## H-saturated Si(110) (one H bonded to each top Si atom) after 3.2 HF per nm² have been adsorbed, removal of one surface atom as SiF4(g), lateral cell area of 1.25 nm²
RPBE//r²SCAN+rVV10 results
remark: not checked against measurements; a rebuilt layer, which a real surface needn't reach; an upper bound
energy of removal at the most favourable site found, using surface ligands where any are needed: 0.84 eV

## Cu(110) + 2.8 I/nm² (adsorbed on the bare surface), removal of one surface atom as CuI(g), lateral cell area of 0.72 nm²
r²SCAN+rVV10 results
remark: not checked against measurements; an upper bound
energy of removal at the most favourable site found, using surface ligands where any are needed: 4.67 eV